With r2SCAN+rVV10//rev-vdW-DF2, we obtain for the elementary step SiH3OC(CF3)(CHC(CF3)(O))* → SiH3* + hfac* over Ir(111) (hfac: hexafluoroacetylacetonate) (remark: not checked against measurements) a ΔE_rxn (species adsorbed separately) of -2.48 eV.
Calculations on H2* → 2 H* on acac-precovered Ru(10-15) (2.4 acac/nm²) (1.69 nm² cell, acac: acetylacetonate) with RPBE//rev-vdW-DF2 (remark: not checked against measurements; it may split as it lands) yield a ΔE_rxn (species adsorbed separately) of -0.74 eV.
With RPBE//rev-vdW-DF2, we obtain for N2H4(ads) → NH2NH(ads) + H(ads) on Rh(211) at a Cl precoverage of 5.6 nm⁻² (1.07 nm² surface supercell) (remark: not checked against measurements) a ΔE_rxn (species adsorbed separately) of 0.51 eV.
Calculations on the reaction Al(MeCp)I2* → AlI2* + (MeCp)* on Al-terminated D023-ZrAl3(110) with optB88-vdW//rev-vdW-DF2 (remark: this method puts whole depositions too far uphill) yield a ΔE_rxn (species adsorbed separately) of -0.10 eV.